DFT results

Within DFT-r2SCAN, Cd_B at the As core of the 30° Shockley partial dislocation in boron arsenide (F-43m) (Burgers vector 1/6⟨112⟩, line along ⟨110⟩, glide plane (111), core structure: glide set, with its core atoms paired along the line, one defect per 13.5 Å of line) (remark: this method missed its lab check in Si; includes the potential of a charged line, which depends on the cell) is found to have a binding energy to the dislocation (positive = attractive) at a Fermi level 0.11 eV above the VBM of 1.65 eV and a binding energy to the dislocation (positive = attractive) at a Fermi level 0.7 eV above the VBM of 1.62 eV.

InP (F-43m) at a substitutional Ti doping level of 6.1×10²⁰ cm⁻³ (In-site dopant fraction x = 3.12%) (periodic neutral doping, host r2SCAN-rVV10 lattice, site symmetry -42m, without spin-orbit coupling) was studied in LAK on r²SCAN geometries (remark: not checked against measurements; another form is close in energy, and other methods may prefer it), where its Ti character at the bottom of the conduction band equals 0.4 % and its exchange splitting of the conduction band minimum (minority minus majority spin) equals 0.004 eV.

The ligand transfer F* + BCl3 → Cl* + BFCl2, which hands Cl to a top La atom (originally bonded to 9 F; already with 2 Cl in place of as many F) on LaF3(0001) slab (cell area 1.33 nm²) was studied in rev-vdW-DF2//r²SCAN+rVV10 (remark: r2SCAN+rVV10 missed its lab check on barriers; a more strongly bound state lies off this path; other bonds change too; the saddle may be that of another motion), where its largest cumulative energy rise from any state to a later one on the reaction and desorption pathway equals 0.38 eV.

the gas-phase reaction Ru(cyclo[CHCHCHCHN])(EtCp) + Si(OH)3(Si(OH)3) → Ru(Si(OH)3)(EtCp) + Si(OH)3(cyclo[NCHCHCHCH]) (second reactant: a molecular model of an oxygen vacancy, which is an Si-Si bond; surface modeled: silica) was studied in transition-state theory with Eckart tunneling on ωB97M-V//ωB97X-D3(BJ) (remark: not checked against measurements; in ωB97M-V at 300 °C it's limited by the products' separation, so only an upper bound; the new group bends back onto the metal, which a surface may not allow; another of the model's groups binds in the highest saddle, which may lie too low), where its log10 k_HPL at 100 °C (k in cm³/molecule/s) equals -27.8, its log10 k_HPL at 200 °C (k in cm³/molecule/s) equals -23.8, its log10 k_HPL at 300 °C (k in cm³/molecule/s) equals -21.2 and its log10 k_HPL at 400 °C (k in cm³/molecule/s) equals -19.9.

Within HSE06 ΔSCF, a Zr atom (bonded to 6 O at 2.13 to 2.74 Å; 1.7 Å from the defect's centre; 3.8 Å into the orthorhombic Hf0.5Zr0.5O2 from the interface) at an O vacancy (charge -2; 3.0 Å into the orthorhombic Hf0.5Zr0.5O2 from the interface) in a stack of o-Hf0.5Zr0.5O2(100)/a-SiO2 heterostructure (remark: atoms' shifts narrowly missed their lab check; one small model of the interface; the alloy is an ordered stand-in) is found to have a Zr 3d core-level shift (CLS) referenced to the same atom in the defect-free cell of -2.64 eV.

C_B–Al_B in hexagonal boron nitride (at the measured lattice, charge 0, spin 1/2, about C1 symmetry, nucleus: B with 3 N at 1.43 to 1.44 Å, 2.47 Å from the atom with the most spin) was studied in DFT-HSE06 (remark: in a test radical the isotropic part was over 25% off the all-electron value), where its isotropic component of the boron-11 hyperfine interaction equals 2.33 MHz and its axial part b of the boron-11 hyperfine tensor (where A∥ = a + 2b) equals 1.86 MHz.

Within PBEsol ΔSCF on r²SCAN+rVV10 geometries, an N atom (in C6H18N3Sn; bonded to 2 C and Sn; accepting an H bond from O) of the adsorbed product of the step O-H* + Sn(NMe2)4 → O-Sn(NMe2)3* + HNMe2 on hydroxylated monoclinic HfO2(-111), with 2.3 terminal OH, 2.3 bridging OH and 2.3 H2O per nm² (coverage 0.76 per nm²) (remark: its lab check passed, but had no case like this; the product may have lower forms) is found to have an EB(N 1s) (adsorbate-free surface E_vac = 0, calibrated to one experimental line) of 402.73 eV.

Vac_In–Ga_Zn in IGZO (P2/m) (cation-ordered model, 6-fold O-coordinated In site, mean neighbour distance 2.19 Å, spin moment 1 μB at charge +1 and 2 μB at charge 0, higher-energy local minimum at charge +1) was studied in HISS (remark: may be a broken-symmetry spin state; one charge is never the lowest (negative U); the same atoms are lower as another defect; the carrier's state changes on the way, so the curve is extrapolated; such barriers missed their lab check, and real ones can be far lower), where its Marcus barrier for electron capture in charge state +1 equals 0.34 eV.

Within RPBE + harmonic transition-state theory on rescaled rev-vdW-DF2 geometries and vibrations, inward diffusion of B at the Cu(100) surface (1.7 B atoms/nm², from its most stable site on the surface to that up to 2.15 Å deep) (remark: not checked against measurements) is found to have a log₁₀[k(200 °C)/s⁻¹] of 7.7, a log₁₀[k(300 °C)/s⁻¹] of 8.6 and a log₁₀[k(400 °C)/s⁻¹] of 9.3.

Within DD-PBE0 on HSE06 geometries, Vac_Ge–P_Ge in diamond-cubic germanium (at the measured lattice, charge -2, spin 1/2, about Cs symmetry, nucleus: Ge with 4 Ge at 2.45 to 2.49 Å, 4.33 Å from the atom with the most spin, mean of 2 alike) (remark: probably depends on the cell's size; sensitive to the k-mesh) is found to have a N↑ − N↓ in the atom's Voronoi cell of 0.034 electrons.

Within RPBE//r²SCAN+rVV10, the reaction Ga(C2H5)3(g) → Ga(C2H5)2* + C2H5* (dissociative adsorption; Ga(C2H5)2 goes to the As atom and C2H5 to the In atom) at a threefold atom at the trench's edge and the dimer atom that it bears (bare In and bare As) on clean InAs(001)-(2×4)β2 (surface supercell of 2.96 nm²) (remark: r2SCAN+rVV10 missed its lab check on barriers) is found to have an activation barrier from the adsorbed state of 0.02 eV, a transition-state energy relative to the separated reactants of 0.41 eV, a reverse barrier of 0.52 eV and an energetic span of the reaction path (largest rise from any state to a later one) of 0.41 eV.

The reaction Si-O + CH3OH → Si-OCH3 + H-O of one molecule with one Si-O bond in amorphous SiO2 with one OH group per six Si atoms (Si36O75H6 model) (transition state for attack on a representative 1.61 Å Si–O bond, attacked Si coordinated by 4 O, leaving O by 2 Si at 156° to that bond) was studied in r²SCAN+rVV10 (remark: the glass is a bond-switching model), where its imaginary vibrational frequency with the remaining glass atoms frozen equals 589 1/cm, its Si(attacked)–O(leaving) distance equals 2.02 Å, its Si–O distance (attacked atom to the molecule's O) equals 1.77 Å, its O(molecule)–H(transferred) distance equals 1.17 Å and its d(O_leaving–H_transferred) equals 1.23 Å.

Within RPBE on r²SCAN geometries, a recoiling N atom in GaN (P63mc) (wurtzite structure, bonded to 4 Ga, 192-atom cell at 0 K, kicked about 3° off [11-20], 38° from pointing at a bonded neighbour, on a line that passes 0.2 Å from the N atom 3.2 Å ahead, one trajectory after a recoil of 15.7 eV) (remark: not checked against measurements) is found to have a trajectory's peak potential energy above that of the defect-free crystal of 12.43 eV.

Within LDA on PBEsol geometries, randomly distributed substitutional Hf on Ti sites in titanium disilicide (Fddd) (defect-to-lattice-site ratio 6.2:100, corresponding to 19% of the titanium positions) is found to have a DOS at EF of 0.38 states/(eV atom).

Within DFT-r2SCAN, an O atom (bonded to 4 In; 3.16 Å from the defect) at an O vacancy holding two H (charge 0; as two H on metals; the missing O was bonded to 2 In, 1 Ga and 1 Zn; nearest metals In at 2.0 Å, In at 2.2 Å, Ga at 2.3 Å, Zn at 2.8 Å and Ga at 3.3 Å) in amorphous In-Ga-Zn oxide (In:Ga:Zn = 3:1:2) (remark: not checked against measurements; a learned potential made the glass; includes a lasting rearrangement of the glass; with the core hole its sign may differ) is found to have a ΔEB(O 1s, initial state) with respect to the pristine-film O average of 0.11 eV and an initial-state ΔBE(O 1s) vs. the same atom without the defect of 0.01 eV.

Within HSE06 on r²SCAN geometries, an O atom (bonded to 3 Zn; 3.04 Å from the defect) at interstitial H (charge -1; as a hydroxyl; nearest metals Zn at 2.1 Å, Zn at 2.3 Å, Zn at 2.4 Å, In at 2.5 Å and In at 2.7 Å) in amorphous In-Ga-Zn oxide (In:Ga:Zn = 2:1:3) (remark: such values missed their lab check; a learned potential made the glass; the structure isn't a minimum in HSE06; metals trap two of the electrons, and in HSE06 such forms are almost never as stable as charge +1; includes a lasting rearrangement of the glass) is found to have a ¹⁷O NMR quadrupolar coupling parameter C_Q of 4.90 MHz.

A Zn atom (bonded to 5 O; to 4 O without the defect; 3.34 Å from the defect) at an O vacancy (charge +2; the missing O was bonded to 2 In and 2 Zn; nearest metals In at 2.1 Å, In at 2.2 Å, Zn at 2.4 Å, Zn at 2.7 Å and Zn at 3.3 Å) in amorphous In-Zn oxide (In:Zn = 1:1) was studied in DFT-r2SCAN (remark: not checked against measurements; a learned potential made the glass; without the cell's charged background, about 0.2 eV higher per unit of positive charge; with the core hole its sign may differ), where its ΔEB(Zn 1s, initial state) with respect to the pristine-film Zn average equals 0.04 eV and its initial-state ΔBE(Zn 1s) vs. the same atom without the defect equals -0.20 eV.

Within DFT-r2SCAN, an O atom (bonded to 3 In; 3.43 Å from the defect) at interstitial H (charge -1; as a hydroxyl; nearest metals Zn at 2.3 Å, In at 2.5 Å, Zn at 2.5 Å, In at 2.7 Å and In at 3.0 Å) in amorphous In-Ga-Zn oxide (In:Ga:Zn = 3:1:1) (remark: not checked against measurements; a learned potential made the glass; metals trap two of the electrons, and in HSE06 such forms are almost never as stable as charge +1; without the cell's charged background, about 0.2 eV higher per unit of positive charge; with the core hole its sign may differ) is found to have a ΔEB(O 1s, initial state) with respect to the pristine-film O average of -0.24 eV and an initial-state ΔBE(O 1s) vs. the same atom without the defect of -0.23 eV.

Within DFT-r2SCAN, an O atom (bonded to 1 In and 3 Zn; 2.74 Å from the defect) at an O vacancy (charge +2; the missing O was bonded to 2 In and 2 Zn; nearest metals In at 2.2 Å, Zn at 2.2 Å, In at 2.3 Å, Zn at 2.8 Å and Zn at 3.4 Å) in In-Zn-O in the amorphous phase (In:Zn at. ratio 1:2) (remark: such values missed their lab check; a learned potential made the glass; the sign means little, as η is near 1) is found to have a ¹⁷O NMR quadrupolar coupling parameter C_Q of 1.89 MHz and an EFG asymmetry parameter η of 0.96.

the Al-N bond oxidation intermediate of AlCl2(H2O)-NH2 (cluster model of AlN) with H2O2 in aqueous solution (3 further explicit waters, etchant at 1 mol/L, multistep oxidation; at this point: with the bond whole and a new group other than water on the metal) was studied in ωB97M-V/SMD//B3LYP-D4, where its Al–N(leaving group) Wiberg bond index equals 0.37, its q_IAO(central Al) equals 1.19 e and its IAO atomic charge on the departing N atom equals -0.80 e.

A C atom (in a molecule with no bond to the surface; bonded to 3 H and C; one of 2 alike) of intact adsorbed Et2S on α-cristobalite SiO2(101) slab with single (Q3) silanols at a coverage of 4.9 nm⁻² (0.61 nm⁻² coverage) was studied in HSE06 ΔSCF on r²SCAN+rVV10 geometries (remark: not checked against measurements), where its core-level C 1s binding-energy shift (relative to C bonded to 3 H and C in gaseous Et2S) equals -0.45 eV.

Within PBEsol + Landauer transport, Ta substituting for Al at the Σ3 (111)[1-10] symmetric tilt grain boundary in CsCl-type RuAl (3.24 solute atoms/nm²) (remark: the same calculation in r2SCAN missed its lab check on pure metals' clean boundaries; the solute hardly binds there; the solute's site lies off the boundary plane; may not be converged) is found to have an added area-specific resistance vs. the undoped boundary of -0.17 fΩ m², an AR of 1.33 fΩ m², a ⟨R⟩, average electron reflection probability of 64.8 % and a Landauer conductance per unit cross-sectional area of 0.4884 ×10¹⁵ S/m².

the formation of [Pt(C3H4N2)(OH)4(H2O)] and H2O from [Pt(OH)4(H2O)2] and C3H4N2 in aqueous solution (ligand, in any protonation state: imidazole) was studied in PBE0-D3(BJ)/SMD//B3LYP-D4 with 12 explicit outer waters (remark: not checked against measurements, and ωB97M-V/SMD's mean absolute error on binding constants is 2.5 log units), where its logarithmic equilibrium constant log K at 25 °C equals 10.7.

Within RPBE ΔSCF on r²SCAN+rVV10 geometries, a surface Al atom (bonded to 9 Al, and to O of the adsorbate; 0.3 Å above the adsorbate-free surface's top heavy atom) beside intact adsorbed iPrOH on bare Al(111) (coverage 0.91 per nm²) (remark: its lab check passed, but had no case like this) is found to have an Al 2p3/2 core-level binding energy (CLBE, Fermi-level reference, aligned to one measured peak) of 73.22 eV and an Al 2p3/2 chemical shift referenced to the substrate's own Al 2p3/2 line of 0.57 eV.

Within DFT-r2SCAN, vacancy-assisted ruthenium migration in dinickel silicide (Pnma) (at a Ni lattice site with a paired Ni vacancy, cell axes ordered b < a < c) is found to have a Bader charge on Ru in the most stable configuration of -0.61 e, a magnetic moment of the ruthenium atom in the minimum-energy configuration of 0 μB, a relaxation volume Ω_rel of the lowest-energy state of -0.7 Å3, a shortest Ru–Si interatomic distance in the most stable configuration of 2.40 Å and a shortest Ru–Ni interatomic distance in the most stable configuration of 2.58 Å.

An O atom (bonded to 4 Hf at 2.06 to 2.26 Å; 2.6 Å from the defect's centre; 2.4 Å into the monoclinic HfO2 from the interface) at an O vacancy (charge -2; 3.5 Å into the monoclinic HfO2 from the interface) in a stack of monoclinic HfO2(001) on amorphous SiO2 was studied in r²SCAN ΔSCF on HSE06 geometries (remark: atoms' shifts narrowly missed their lab check; one small model of the interface), where its O 1s core-level shift (CLS) referenced to the same atom in the defect-free cell equals -0.34 eV.

Within collision-limit rate theory on PW6B95-D3(BJ)//ωB97X-D3(BJ), the gas-phase formation of Ta(CH3)F4 and Ga(CH3)2F from TaF5 and Ga(CH3)3 via ligand exchange (remark: not checked against measurements; no saddle was found, and the real rate may be far lower) is found to have a log10 of the upper-bound bimolecular rate constant in cm³/(molecule·s) at 100 °C (high-pressure limit) of -12.7, a log10 of the upper-bound bimolecular rate constant in cm³/(molecule·s) at 200 °C (high-pressure limit) of -11.8, a log10 of the upper-bound bimolecular rate constant in cm³/(molecule·s) at 300 °C (high-pressure limit) of -11.2 and a log10 of the upper-bound bimolecular rate constant in cm³/(molecule·s) at 400 °C (high-pressure limit) of -10.7.

Within PBEsol ΔSCF on r²SCAN+rVV10 geometries, a C atom (bonded to H and 2 C, and to W of the surface; one of 4 alike) of intact adsorbed MgCp2 on bare W(110) (coverage 0.88 per nm²) (remark: not checked against measurements; partly dissociated, with a bond stretched by over 18%) is found to have a core-level C 1s binding-energy shift (relative to C bonded to H, 2 C and Mg in gaseous MgCp2, after adding the adsorbate-free surface's work function) of -1.23 eV.

Within harmonic transition-state theory on rev-vdW-DF2, the reaction Ir(Cp)* → Ir(cyclo[CCHCHCHCH])* + H* on Ir(211) (remark: this method missed its lab check on barriers; an adsorbate's ring lies on the surface, and has nearly left its metal) is found to have a 300 °C reverse rate constant per site at unit coverages, log10(k/s⁻¹) of 5.7.

Within r²SCAN+rVV10, ZrSSe stacked AbC AcB on a SnSe2 layer, its S side down and Se side up (S-Zr-Se) (site letters run upward, cations lowercase and anions uppercase, layers constrained to equal in-plane lattice constants) (remark: not checked against measurements) is found to have a van der Waals gap (distance between facing atomic planes) of 3.156 Å, an electrostatic potential step Δφ across the slab (vacuum above minus below) of -104.9 mV, an in-plane rigid-layer mode frequency of 12.6 1/cm, an interlayer breathing mode of rigid layers of 29.4 1/cm and a net electron gain of the top layer from the bottom layer of 0.29 ×10¹² cm⁻².

The reaction Zn-O + NH3 → Zn-NH2 + H-O of one molecule with one Zn-O bond in ZnSnO3 in the amorphous state (lowest value found among bonds of this type) was studied in r²SCAN on r²SCAN+rVV10 geometries (remark: barely checked against measurements; a learned potential made the glass; probably about 0.2 eV too low, to judge by coupled cluster on molecules; the search is unsure in glasses with a metal; the energy may include a settling of the glass; a higher saddle may lie on the way), where its TS energy (relative to the isolated molecule and bare glass) equals 0.99 eV.

a single Ta adatom on monolayer WSe2 under 1.5% of biaxial tension was studied in r²SCAN+rVV10 (remark: the adatom is metastable, as it's lower once it enters or rearranges the surface), where its adatom–Se bond length (shortest) at the most stable site equals 2.53 Å, its height above the topmost atom of the clean surface at the most stable adsorption site equals 1.58 Å, its Bader charge at the preferred adsorption site equals 0.73 e and its abs(μ_spin) on the adatom (Hirshfeld, lowest site) equals 3.01 μB.